Calculations on triclinic C<sub>9</sub>H<sub>14</sub>ClNO<sub>4</sub>S<sub>2</sub> in P-1, No. 2 with r²SCAN+rVV10 shifted to the HSE06 gap yield a refractive index extrapolated to infinite wavelength of 1.73, a high-frequency relative permittivity of 2.99, a 589 nm refractive index of 1.76, a double refraction at long wavelengths of 0.220, a birefringence at 589 nm of 0.245 and an Abbe value of 32.
Calculations on monoclinic CaNiSn<sub>2</sub> in P2<sub>1</sub>/m, No. 11 with DFT (r2SCAN) yield a ρ × λ (worst axis) of 19.2 ×10⁻¹⁶ Ω m².
With DFT (r2SCAN), we obtain for tetragonal BaAuAl<sub>3</sub> in I4mm, No. 107 a shortest Au–Al distance of 2.64 Å and a shortest Ba–Al distance of 3.41 Å.
With r²SCAN+rVV10, we obtain for CsRbNbI6 in C2 a hole effective mass along [010] of 3.2 m_e and a m<sub>h</sub>* (⊥ bc plane) of 6.4 m_e.